Computed values

When rhombohedral CaSc3(BO3)4 [R32, No. 155] is calculated with r2SCAN meta-GGA, the phonon band centre is 494 cm^-1, the Debye characteristic temperature from the first moment of the phonon spectrum is 948 K, the maximum phonon gap width Δω_max is 214 cm^-1, the zero-point energy is 91.9 meV/atom and the constant-volume specific heat capacity at 298 K is 0.801 kJ/(kg K).